Calculated properties

Crystal & Symmetry & Case & Theory & Remark & net magnetization [μB/atom] & experimental value \\
\hline
Mn$_2$Fe$_5$Al & I4/mmm & - & HSE06 & doubtful: the run may have ended in a false, metastable or unconverged electronic or spin state & 2.14 & - \\
InMnF$_3$(100) surface & Ama2 & 4.1 Å slab & HSE06 & not the ground state & 1.00 & - \\
Fe$_8$Ir & C2/m & - & EV93 & - & 2.26 & - \\
NiGaO3 & - & (001) film, about 9 Å thick ({0001} on the underlying hexagonal axes), with Al for the outermost Ga & r²SCAN & - & 0.20 & - \\
Hf$_2$VTa$_6$C$_6$ & Immm & - & PBEsol & - & 0.03 & - \\
Co$_2$PtNi$_2$ & - & (10-11)-oriented slab, approximately 9 Å thick, indexed in the ordered unit cell, with Pd on the outermost Co sites & PBEsol & - & 0.90 & - \\
Pu2Pt & Pnma & (001) surface, 18.4 Å film & PBEsol & - & 3.87 & - \\
SrCoSeO$_6$(11-20) surface & P312 & 4.9 Å slab & r2SCAN+rVV10 & - & 0.33 & - \\
TiWCoRu$_5$Al$_4$ & Pmm2 & - & BEEF-vdW & - & 0.01 & - \\
BaCaRuAlO$_6$ & F-43m & - & LDA (VWN) & not the ground state & 0.20 & - \\
Cu$_2$MnSiS$_4$(100) surface & I-42m & 13.2 Å slab & HSE06 & - & 0.62 & - \\
IrCo$_7$Ni$_2$ & C2/m & - & HSE06 & - & 1.60 & - \\
Ru$_3$Pt$_2$Ni(11-20) surface & P3m1 & 4.1 Å slab & PBEsol & - & 0.15 & - \\
HfZrCoAs & - & (100)-oriented slab, approximately 10 Å thick, indexed in the ordered unit cell, with P on the outermost As sites & r²SCAN & - & 0.08 & - \\
Ta$_2$NbAsP$_2$ & - & (010)-oriented slab, ~15 Å slab cut parallel to {10-10} of the hexagonal parent structure, with V occupying the outermost Ta sites & HSE06 & - & 0.23 & - \\
Mn$_2$ZnC(10-10) surface & P6$_3$/mmc & 7.3 Å slab & PBEsol & - & 1.05 & - \\
MgMnTe$_2$ & P-4m2 & - & r²SCAN & not the ground state & 1.25 & - \\
CeY3S6 & P21/m & (010) surface, 5.9 Å film & HSE06 & - & 0.10 & - \\
Co$_3$Ni$_2$Ag$_3$ & Cmmm & - & LDA & - & 0.75 & - \\
Cs2VCl4Br2 & I4/mmm & - & HSE06 & - & 0.11 & - \\
TiNb$_5$W$_2$Co$_4$ & I4/mmm & - & optB88-vdW & doubtful: the result may owe much to the strain of another method's geometry & 0.35 & - \\
CoPt & I4$_1$/amd & - & PBEsol & - & 1.08 & CoPt (tetragonal, P4/mmm): saturation moment per atom = 1.18 μB (low temperature) \\
DyNbO4 & C2/c & - & HSEsol & - & 0.83 & - \\
V$_2$Ni$_3$(001) surface & Cmcm & 8.2 Å slab & r²SCAN & doubtful & 0.47 & - \\
Ag$_2$FeSnSe$_4$ & Pmn2$_1$ & - & r²SCAN & not the ground state & 0.50 & - \\
MnAu$_2$Ga & Fm-3m & - & HSE06 & - & 1.09 & - \\
Ru2Co & P-6m2 & (11-20) surface, 7.9 Å film & BLYP & - & 0.61 & - \\
Ni$_{10}$Au$_2$InCo$_3$ & Pmmm & - & r²SCAN & - & 0.78 & - \\
YFeF6 & Fm-3m & (001) surface, 8.2 Å film & r2SCAN+rVV10 & - & 0.62 & - \\
PuOBr (plutonium(III) oxybromide) & P4/nmm & (100) face, 4.0 Å slab & r²SCAN & - & 1.67 & - \\
Rh6Ni5 & P-1 & - & r²SCAN & doubtful & 0.77 & - \\
double perovskite Sc$_2$MnNiO$_6$(010) surface & - & 8.0 Å slab & HSE06 & not the ground state & 0.50 & - \\